Relaxed structures from a DFT study of Mg on Hf's site near the interface of amorphous HfO2 on amorphous InGaZn4O7

They can include metastable forms and reference structures, such as a clean host or a free molecule. Learned potentials proposed many of the starting structures, and made any amorphous part.

A periodic cell (Ga22Hf79In22MgO314Zn88, charge -1, net moment 1 μB), relaxed in HSE06:
526
Lattice="11 11 0 -11 11 0 0 0 26.5684" pbc="T T T"
O -6.61 8.613 0.122
O 4.382 8.613 0.138
O -0.056 7.105 0.542
O -0.051 18.114 0.544
O 2.938 6.48 0.656
O 2.944 17.486 0.654
In 1.469 2.501 0.825
In 1.468 13.509 0.849
O -4.224 8.962 0.903
O 6.772 8.957 0.908
O -1.282 9.49 0.881
O -1.285 20.495 0.862
Zn 0.169 21.777 1.035
Zn -3.659 7.094 1.098
Zn 0.165 10.779 1.052
Zn -3.657 18.089 1.099
O -4.835 5.54 1.321
O -4.835 16.536 1.32
O 1.276 4.461 1.448
Zn -8.144 8.375 1.421
Zn 2.857 8.365 1.448
Zn -5.093 12.778 1.401
Zn 5.907 12.779 1.413
O -9.147 9.959 1.541
O 1.857 9.958 1.523
O -5.848 10.969 1.501
O 5.158 10.967 1.514
O 1.295 15.472 1.464
In -3.012 10.499 1.562
In 7.983 10.5 1.556
O -0.13 1.576 2.01
Zn 4.421 6.037 1.967
O -0.129 12.579 2.024
Zn 4.417 17.031 1.961
Zn -0.83 7.911 2.175
Zn -7.68 11.067 2.168
Zn 3.321 11.066 2.169
Zn -0.831 18.919 2.173
O -3.172 12.416 2.288
O 7.827 12.419 2.282
Zn 5.535 9.139 2.489
Zn -5.463 9.155 2.481
O -8.373 12.873 2.457
O 2.627 12.871 2.474
O -5.583 14.199 2.589
O 5.41 14.212 2.592
O -2.104 4.11 2.691
Zn -4.083 4.362 2.704
O -2.105 15.111 2.692
Zn -4.086 15.36 2.704
Ga -1.692 2.349 2.759
O -2.568 7.23 2.779
Ga -1.694 13.352 2.765
O -2.565 18.23 2.779
O -6.763 7.816 2.863
O 4.23 7.805 2.887
Zn 1.478 5.161 3.191
Zn 1.485 16.172 3.208
O 3.459 5.409 3.599
O -3.957 9.949 3.57
O 7.049 9.945 3.566
O 3.465 16.427 3.616
Zn 0.992 1.839 3.707
O 0.119 6.495 3.658
Zn 0.993 12.848 3.723
In -7.256 14.208 3.721
In 3.746 14.207 3.734
O 0.119 17.495 3.665
O -0.741 9.159 3.924
O -0.738 20.162 3.914
O -7.018 10.587 4.021
O 3.976 10.591 4.026
In -1.951 5.692 4.123
In -1.955 16.694 4.124
O 1.731 3.521 4.425
Zn -2.789 8.653 4.404
Zn 8.211 8.656 4.412
Zn -5.22 11.229 4.397
Zn 5.781 11.194 4.413
O 1.74 14.532 4.437
O -1.035 1.872 4.497
O -1.034 12.877 4.502
O -3.904 4.874 4.627
Ga 3.614 7.03 4.614
O 2.188 8.348 4.592
O -3.91 15.878 4.625
Ga 3.645 18.07 4.574
O 2.193 19.344 4.599
Zn -0.859 10.937 4.717
Zn 10.139 10.933 4.723
Ga 0.405 7.939 4.775
Ga 0.403 18.944 4.773
O -5.986 13.084 5.043
O 5.023 13.072 5.046
O -9.73 11.301 5.099
O 1.272 11.301 5.101
Ga -8.267 10.032 5.175
Ga 2.733 10.025 5.178
Zn -4.632 14.369 5.504
Zn 6.369 14.362 5.497
O -2.709 7.185 5.665
O -5.941 7.392 5.696
O 5.044 7.382 5.715
O -2.72 18.187 5.666
Zn 1.055 4.674 5.903
O -0.95 4.953 5.859
Zn 1.045 15.68 5.916
O -0.958 15.954 5.861
Zn -1.429 3.053 6.096
Zn -4.467 6.146 6.086
O -2.104 10.433 6.109
O 8.906 10.418 6.118
Zn -1.43 14.057 6.101
Zn -4.477 17.147 6.086
O 2.386 6.082 6.23
O 2.363 17.078 6.301
O 6.007 10.829 6.401
O -4.992 10.871 6.388
O 0.092 7.93 6.581
O 0.072 18.934 6.573
Ga 1.184 1.347 6.654
Zn -5.637 8.997 6.745
Ga 1.193 12.338 6.659
O -3.228 13.43 6.741
O 7.773 13.414 6.741
Zn 5.316 8.948 6.842
Zn -6.33 12.338 6.783
Zn 4.682 12.3 6.776
O 0.466 2.994 6.932
O -7.695 9.502 6.881
O 3.282 9.496 6.896
Ga -3.314 11.524 6.942
Ga 7.682 11.497 6.948
O 0.471 13.985 6.926
O -5.644 15.506 6.896
O 5.366 15.515 6.898
In -1.524 6.56 7.322
Zn -0.82 9.571 7.339
In -1.543 17.569 7.323
O -8.149 12.125 7.396
O 2.862 12.117 7.401
Zn -0.811 20.572 7.376
Zn 3.712 5.322 7.482
Zn 3.711 16.302 7.489
Zn 2.019 7.676 7.55
Zn 1.977 18.648 7.559
O 0.111 0.308 7.728
O 0.112 11.294 7.721
O -3.354 5.521 7.98
O -3.38 16.551 7.992
O -4.65 8.347 8.341
O 6.277 8.342 8.442
In -4.435 14.695 8.448
In 6.586 14.655 8.426
Ga -8.326 10.46 8.465
Ga 2.682 10.459 8.494
O 5.253 13.015 8.512
O -5.776 13.051 8.528
Zn 0.633 3.885 8.739
O -1.634 8.402 8.718
O -3.309 11.275 8.75
Zn 0.652 14.892 8.719
O -0.326 16.57 8.725
O -0.333 5.568 8.752
O 3.493 6.886 8.786
O 7.708 11.256 8.755
O -1.613 19.394 8.753
O 1.459 20.093 8.826
O 2.598 4.16 8.92
O 1.469 9.1 8.859
O 2.619 15.149 8.899
O 3.496 17.898 8.868
Zn 3.338 13.361 9.214
Zn -7.691 13.375 9.253
Zn -6.348 8.355 9.443
Ga 0.269 0.932 9.463
Ga 0.258 11.928 9.453
In -4.217 6.443 9.61
O -6.787 10.254 9.573
O 4.199 10.252 9.635
Zn -5.245 11.54 9.592
Zn 5.766 11.515 9.618
In -4.265 17.505 9.618
Zn 4.562 8.313 9.704
In 7.714 9.349 9.836
In -3.318 9.356 9.793
O -8.929 11.769 9.826
O 2.061 11.801 9.824
O -0.29 13.6 9.822
O -0.282 2.593 9.871
O -5.646 15.942 10.049
O 5.37 15.903 10.022
In -0.121 8.942 10.229
In -0.06 19.944 10.29
In 3.298 5.551 10.441
O -0.89 10.882 10.374
O 10.138 10.884 10.396
Zn -2.759 12.372 10.448
Zn 8.3 12.38 10.418
O -3.647 14.143 10.413
O 7.393 14.142 10.397
In 3.322 16.502 10.447
Ga -0.692 5.915 10.499
Ga -0.721 16.93 10.457
O -4.911 7.964 10.828
O -2.545 6.105 10.901
O -2.563 17.126 10.869
O 0.508 7.177 11.04
O 6.238 8.052 10.952
O 0.547 18.122 11.04
O -4.103 10.997 11.091
O 6.957 11.022 11.102
O -6.977 13.135 11.095
O 4.081 13.133 11.052
Zn -5.456 14.371 11.377
Zn 5.599 14.371 11.37
O -2.087 8.873 11.47
In -7.628 11.004 11.526
O -2.003 19.873 11.502
Zn -2.513 4.248 11.645
O 3.741 7.344 11.588
In 3.333 11.043 11.551
Zn -2.582 15.29 11.643
O -0.504 4.556 11.74
O -0.576 15.578 11.718
Zn -0.227 13.654 11.779
Zn -0.176 2.611 11.863
O -9.359 9.797 11.892
O 1.589 9.932 11.973
Zn 2.014 8.059 12.093
O 2.302 15.642 12.08
O 3.736 17.889 12.088
Zn 2.087 18.948 12.115
O 2.422 4.707 12.152
Zn -1.576 10.623 12.228
Zn 9.41 10.645 12.243
O -1.907 12.615 12.284
O 9.091 12.629 12.298
Zn 2.759 13.723 12.421
Ga -5.808 7.953 12.519
O -6.272 9.707 12.496
Zn -8.282 13.646 12.538
Zn -2.745 18.406 12.522
Zn -2.695 7.392 12.554
Ga 5.166 8.047 12.602
O 4.751 9.854 12.602
Zn 6.409 10.853 12.948
Zn -4.679 10.809 12.951
O 1.027 12.908 13.005
O 1.039 1.762 13.055
Zn 0.671 5.394 13.148
Zn 0.563 16.495 13.061
O -5.799 15.023 13.184
O 5.174 15.058 13.166
O 6.505 7.036 13.44
O -4.479 7.058 13.439
O -7.159 11.878 13.467
O 3.71 12.03 13.474
O -2.781 4.122 13.569
Zn -9.946 10.875 13.55
O -2.79 15.12 13.573
Zn 3.514 16.176 13.612
O 1.441 7.19 13.711
Zn 1.033 10.931 13.708
Zn 3.512 4.938 13.793
O -4.437 12.623 13.791
O 6.558 12.666 13.795
O 1.382 18.205 13.752
O -1.469 6.705 13.906
O -0.801 10 13.87
Ga -2.724 13.285 13.851
Ga 8.301 13.296 13.876
O -1.466 17.697 13.873
O -0.781 21.027 13.886
Zn -4.472 5.1 14.014
Zn -4.488 16.096 14.015
Zn -0.242 8.14 14.288
O -3.838 9.612 14.287
O 7.18 9.61 14.268
Zn -0.284 19.166 14.314
O 2.979 14.292 14.42
O 3.018 3.141 14.45
O 4.508 8.243 14.633
Zn 4.079 10.34 14.604
O -0.036 15.332 14.647
O 0.013 4.337 14.675
Zn -6.951 10.318 14.688
Hf -6.176 13.257 14.721
Hf 4.823 13.294 14.68
O -6.535 8.329 14.756
O 2.193 9.81 14.915
O -8.934 9.938 14.97
Hf 1.168 13.761 15.004
Mg 1.212 2.829 15.135
O -1.702 12.547 15.183
O 9.275 12.482 15.19
Hf -1.628 5.244 15.332
Hf -1.707 16.293 15.344
O 3.154 5.852 15.443
Hf 2.568 7.781 15.372
Hf -2.261 10.353 15.371
Hf 8.725 10.361 15.374
O 3.097 16.853 15.439
Hf 2.557 18.787 15.391
Hf -4.477 7.874 15.525
Hf 6.506 7.865 15.521
O -3.711 5.927 15.63
O 0.969 11.934 15.63
O -3.71 16.928 15.632
O 4.781 11.747 16.018
O -5.817 14.834 16.03
O 5.128 14.834 16.023
O 0.638 7.953 16.113
O -2.544 8.392 16.131
O -6.222 11.73 16.076
O 0.628 18.996 16.146
O -2.545 19.368 16.122
O -2.776 3.779 16.225
O 0.906 1.238 16.338
O -2.77 14.798 16.251
O -0.738 10.023 16.6
O -3.448 11.478 16.571
O 7.537 11.46 16.593
O -0.767 21.027 16.616
O 1.865 14.377 16.831
O 1.908 3.541 16.912
Hf -9.744 10.274 16.91
Hf 1.311 10.321 16.87
O -5.638 6.572 17.005
O 5.386 6.593 17.01
O -5.12 9.11 17.019
O 5.838 9.135 16.97
Hf 3.449 4.733 17.119
Hf 3.417 15.706 17.115
O -1.166 17.052 17.132
O -1.178 6.053 17.152
O -8.11 8.782 17.178
O 2.897 8.779 17.172
Hf -2.246 13.089 17.216
Hf 8.752 13.084 17.221
Hf -4.377 4.73 17.362
Hf -0.899 8.059 17.441
Hf -4.376 15.721 17.385
Hf -0.93 19.053 17.457
Hf -5.14 11.079 17.688
Hf 5.837 11.099 17.676
O -0.758 3.529 18.069
O -8.891 11.695 18.092
O 1.957 11.729 18.088
O -0.736 14.53 18.071
Hf -6.526 7.943 18.173
Hf 4.47 7.949 18.178
O -0.892 1.038 18.347
Hf 0.932 2.374 18.337
O -0.844 12.045 18.3
O -3.738 13.861 18.328
O 7.251 13.859 18.321
O 3.015 6.266 18.387
O 2.986 17.25 18.356
Hf 0.92 13.332 18.521
O -6.086 15.263 18.514
O 4.889 15.268 18.487
O 0.34 9.399 18.623
O 0.344 20.385 18.631
O -3.326 5.829 18.756
O -3.303 16.841 18.759
O -2.23 8.663 18.925
O -2.243 19.669 18.933
O -6.269 9.885 18.97
O 4.726 9.89 18.962
O -3.512 11.274 19.032
O 7.449 11.276 19.058
Hf -1.444 5.126 19.186
O -5.894 12.493 19.232
O 5.073 12.498 19.213
Hf -1.438 16.111 19.206
O 2.303 3.781 19.339
O 2.309 14.808 19.253
O 0.316 6.866 19.355
O 0.299 17.86 19.361
Hf -1.643 10.612 19.567
Hf 9.324 10.629 19.583
O -5.38 7.431 19.83
O 5.626 7.436 19.833
Hf 1.851 5.667 20.112
Hf -6.822 14.233 20.092
Hf 4.182 14.232 20.078
Hf 1.843 16.677 20.111
Hf -3.344 7.681 20.283
Hf 7.653 7.68 20.297
Hf -3.802 12.983 20.317
Hf 7.197 12.993 20.339
O 0.645 1.973 20.431
O -2.349 3.629 20.379
Hf 1.051 8.754 20.364
O -2.354 14.635 20.381
Hf 1.052 19.758 20.38
O -8.617 10.32 20.512
O 0.62 12.996 20.519
O 2.383 10.306 20.566
Hf -6.64 10.964 20.567
Hf 4.341 10.966 20.559
O -0.063 4.681 20.723
O 2.721 7.578 20.697
O -0.064 15.672 20.745
O 2.726 18.574 20.674
O -2.023 12.121 20.846
O -2.022 6.4 20.93
O 8.966 12.124 20.882
O -2.025 17.398 20.949
O -0.135 10.329 21.046
O -0.144 21.322 21.045
O -5.104 14.404 21.122
O 5.883 14.427 21.104
O 3.608 5.04 21.214
O -7.652 12.651 21.193
O 3.321 12.664 21.178
O 3.576 16.009 21.201
O -2.655 9.508 21.289
O 8.325 9.507 21.299
O -4.837 11.506 21.439
O 6.131 11.515 21.444
Hf -0.926 2.731 21.496
Hf -0.997 13.731 21.573
Hf -6.313 7.37 21.671
Hf 4.681 7.351 21.668
Hf -9.426 11.725 21.783
Hf 1.572 11.71 21.83
O -6.292 9.433 21.896
O 4.698 9.426 21.885
O -0.054 7.974 22.063
O -0.058 18.974 22.07
O -4.293 7.971 22.151
O 6.695 7.97 22.162
O 1.393 5.917 22.324
O 1.393 16.926 22.326
Hf -0.786 5.876 22.459
Hf -0.786 16.886 22.477
O -5.261 5.885 22.658
O 5.756 5.874 22.668
Hf -4.4 10.022 22.709
Hf 6.566 10.027 22.715
O -3.141 13.524 22.675
O 7.77 13.497 22.679
Hf -1.116 9.846 22.843
Hf -1.145 20.845 22.831
O -0.149 1.167 22.902
O 1.739 3.265 22.942
O -0.16 12.154 22.942
O -9.349 9.71 22.965
O 1.602 9.724 23.003
O 1.741 14.26 22.979
Hf -4.458 15.054 22.974
Hf 6.526 15.059 22.978
Hf 2.963 4.684 23.148
Hf 2.959 15.686 23.148
O -0.71 3.915 23.158
O -0.7 14.931 23.202
O -2.726 5.476 23.436
O 3.568 7.254 23.369
Hf 1.542 7.704 23.437
O 3.561 18.253 23.363
Hf 1.536 18.71 23.445
O -2.724 16.474 23.451
O -2.718 10.868 23.562
O 8.264 10.859 23.567
O -6.38 14.477 23.631
O 4.615 14.478 23.64
O -2.168 8.256 23.781
O -8.65 11.998 23.754
O 2.357 11.986 23.777
O -2.171 19.248 23.782
Hf -3.895 7.067 24.091
Hf -3.902 18.064 24.095
O -5.272 11.589 24.234
O 5.71 11.576 24.239
Hf 0.537 2.465 24.453
O -0.032 6.721 24.47
O -4.943 8.882 24.495
O 6.042 8.876 24.504
Hf 0.538 13.466 24.487
O -0.034 17.717 24.478
Hf -3.242 12.494 24.644
Hf 7.744 12.5 24.631
O -0.232 9.668 24.743
O -0.213 20.653 24.705
Hf -6.948 12.873 24.838
Zn -1.866 4.119 24.869
O 2.466 5.663 24.871
Hf 4.05 12.874 24.853
Zn -1.868 15.126 24.895
O 2.464 16.662 24.876
Hf -9.165 10.434 24.951
Hf 1.827 10.428 24.988
O -3.83 14.558 24.97
O 7.178 14.573 24.974
O -1.462 2.084 25.072
O -1.461 13.093 25.107
O -5.407 6.118 25.261
O 5.59 6.117 25.269
O 2.148 8.411 25.258
O 2.153 19.418 25.259
Hf -7.099 7.157 25.467
Hf 3.899 7.16 25.476
O 2.386 2.894 25.573
Hf -1.149 8.086 25.633
O 2.389 13.89 25.599
Hf -1.15 19.091 25.631
O -0.019 4.103 25.704
O -7.346 11.011 25.729
O -0.017 15.101 25.74
O 3.65 11.016 25.755
O -2.811 6.994 25.904
O -2.806 17.992 25.907
O 0.817 0.866 26.029
Hf -5.447 10.178 26.049
Hf 5.549 10.177 26.06
O 0.814 11.872 26.051
O -3.726 11.385 26.314
O 7.268 11.383 26.309
Zn -5.109 15.392 26.259
Zn 5.902 15.395 26.262
Hf 1.081 5.632 26.387
O -5.915 13.596 26.369
O 5.101 13.596 26.373
Hf 1.085 16.637 26.399
